formula  space group  case  method  remark  result
substitutional W on the Al site at the Σ5(210)[001] symmetric tilt grain boundary of CsCl-type NiAl  -  1.36 solute atoms per nm²  PBEsol  not checked against measurements  segregation energy from the same sort of site in bulk NiAl (negative if bound) (most stable site) -0.82 eV
carbon dangling bond (three silicon neighbors) with added chlorine near the interface between Al₂O₃ and the (0001) face of 4H-SiC  -  1.0 Å into the 4H-SiC from interface 2, the C face, (000-1), of 4H-SiC against Al2O3  HISS  one site in one model; a metastable level in HSE06; a lower structure may be missing; includes a wider rearrangement of the stack; involves a charge that breaks a bond of the interface's own; the carrier is trapped on other atoms nearby; the same calculation in HSE06 missed its lab check  transition level above valence band of 4H-SiC (0/-2) 1.34 eV; transition level above valence band of 4H-SiC (-1/-2) 0.83 eV
wurtzite AlN  P63mc  Mo on Al's site, charge 0, spin 1/2, about Cs symmetry, nucleus: N with 3 Al at 1.87 to 1.89 Å and 1 Mo at 1.98 Å, 1.98 Å from the atom with the most spin, mean of 2 alike  PBEsol on HSE06 geometries  the ground state is unsure; the sign means little, as η is near 1  quadrupole coupling eQVzz/h of ¹⁴N -0.46 MHz
clean (0001) surface of β-Si₃N₄  -  C atom (in C5MoO5; bonded to O and Mo; one of 3 alike) of reacted Mo(CO)6 (split into C5MoO5 (on N and Si) and CO (on N and Si)), coverage 0.67 per nm²  r2SCAN ΔSCF on r2SCAN+rVV10 geometries  its lab check passed, but had no case like this; the surface is metastable, as it has a lower form; other products may be lower  core-level C 1s binding energy (from the vacuum level of the adsorbate-free surface, calibrated to one measured line) 292.04 eV
t-Hf₀.₅Zr₀.₅O₂:Pr (P42/nmc) with 12.5% Pr on the cation sublattice and 3.12% charge-compensating V_O on the O sublattice  -  stress-free, one quasi-random Hf14Zr14Pr4O62 cell  r2SCAN+rVV10  the tetragonal cell is distorted, and is tetragonal only on average  effective coordination number of Pr 7.7; mean bond length of Pr 2.411 Å; effective coordination number of Hf 6.6; mean bond length of Hf 2.137 Å; effective coordination number of Zr 7.0; mean bond length of Zr 2.163 Å
InGaAs₂  -  knocked-on gallium atom, CuAu-ordered zinc blende structure, bonded to 4 As, 144-atom cell at 0 K, kicked along [-0.41 -1 -0.02], 41° from pointing at a bonded neighbour, on a line that passes 1.3 Å from the As atom 4.7 Å ahead, one trajectory after a recoil of 24.8 eV  r2SCAN molecular dynamics  -  kinetic energy of the struck atom (at 652.86 fs) 0.41 eV; kinetic energy of the struck atom (at 975.36 fs) 0.19 eV; kinetic energy of the struck atom (at 1462.86 fs) 0.15 eV
4H-carborundum  -  boron–boron complex (B_Si–B_Si), 4H polytype, charge 0, C1 symmetry, local vibrational mode: the 3rd highest of 4, mostly of atoms other than the defect's B and B, in a phonon gap  RPBE at r2SCAN's lattice  its lab check passed, but had no case like this  harmonic wavenumber 695 cm-1
clean Cu₂O(111) surface  -  reacted 2,2,6,6-tetramethyl-3,5-heptanedione (enol) (split into C11H19O2 (on Cu) and H (on O)), coverage 0.81 per nm²  r2SCAN on r2SCAN+rVV10 geometries  another termination may be more stable; the surface is metastable, as it has a lower form; includes a rearrangement of the slab; other products may be lower  shift of the vacuum level by the adsorbate (relative to the adsorbate-free surface) -1.14 eV